At the ωB97M(2) with measured sublimation enthalpies and rev-vdW-DF2's formation energy of the solid level, the reaction Ta(N(CH3)2)5(g) + 2 SiH3N(CH3)2(g) → TaSi2(s) + 7 CH3NCH2(g) + 13/2 H2(g) (remark: the same calculation in ωB97M-V missed its lab check) shows a reaction enthalpy at 298 K of 7.76 eV.

At the r2SCAN meta-GGA level, a N–Ge defect pair (N_O–Ge_Zr) in monoclinic ZrO2 (P2_1/c, #14) (charge +4, at a 3-fold site of O, C1 symmetry, local vibrational mode: the highest of 2, mainly a stretch of O-N) (remark: its lab check passed, but had no case like this) shows a harmonic frequency of 1267 cm⁻¹, a localised-mode wavenumber in the harmonic approximation for ¹⁵N rather than ¹⁴N on the defect's N site of 1243 cm⁻¹ and a harmonic vibrational frequency with ¹⁸O substituted for ¹⁶O at an O site 1.29 Å from the defect N atom of 1239 cm⁻¹.

According to HSE06 hybrid DFT, a Tc dopant on a Si site (Tc_Si) in β-Si3N4 (charge -2, spin 1/2, about C1 symmetry, nucleus: N with 2 Si at 1.64 to 1.65 Å and 1 Tc at 1.96 Å, 1.96 Å from the atom with the most spin) has a nitrogen-14 hyperfine interaction tensor eigenvalue closest to zero of 1.44 MHz, a ¹⁴N HFC principal value A_ii (second largest in magnitude) of 2.70 MHz, an A(¹⁴N) principal value (largest in magnitude) of 9.99 MHz and a core contribution to A_iso(¹⁴N) of -1.24 MHz.

According to r2SCAN+rVV10//rev-vdW-DF2, the AlCl3* + CuCl* → AlCl4* + Cu* reaction on η2-phase CuAl(001) (Al/Cu-terminated, b < c < a) (remark: the same calculation in rev-vdW-DF2 missed its lab check; only an estimate, as no saddle converged; further bonds break past the saddle; the top lies below the separated reactants or products) has an activation barrier from reactants adsorbed at infinite separation of 0.72 eV.

According to PBEsol on r2SCAN geometries, Mn diffusion via vacancies in TiSi2 (titanium silicide) (Cmcm, #63) (substituting for Ti, with an Ti vacancy partner, cell setting a < c < b) (remark: not checked against measurements; an upper bound; activation energies built on it missed their lab check) has a migration barrier E_m (∥ [100]) of 4.56 eV, an upper bound on the migration barrier within the (010) plane of 5.09 eV, an upper bound on the 3D migration barrier of 6.78 eV and a highest saddle-point energy for solute jumps, relative to the most stable solute–vacancy pair of 3.46 eV.

At the RPBE on r2SCAN geometries level, W at an interstitial site (W_i) in Mo3Si (molybdenum silicide) (Pm-3n, #223) (remark: not checked against measurements; it pushes an atom of Si off its site) shows a dissolution energy of W, referenced to bulk W of 7.13 eV.

At the r2SCAN meta-GGA level, interstitial H near the interface of amorphous Al2O3 on amorphous Si3N4 (0.5 Å into the amorphous Al2O3 from interface 2, bonded to 1 O at charge +1, bonded to 2 Al at charge -1, Fermi level at the VBM of amorphous Si3N4, against H2 molecules) (remark: one site in one model; its depth differs with its charge; not checked against measurements) shows a formation energy of the +1 charge state of -0.16 eV and a formation energy of the -1 charge state of 2.08 eV.

According to PBEsol ΔSCF on r2SCAN+rVV10 geometries, a Hf atom (bonded to 4 I, and to 3 N of the surface) of intact adsorbed HfI4 on fully NH-covered TiN(111), with NH on the N sites that continue the bulk lattice (coverage 1.08 × 10¹⁴ cm⁻²) (remark: not checked against measurements; an idealized termination; less sure for a transition metal in a compound) has an E_B(Hf 4f7/2) + Φ(adsorbate-free surface) − E_B(Hf 4f7/2 of Hf bonded to 4 I in gas-phase HfI4) of -4.21 eV.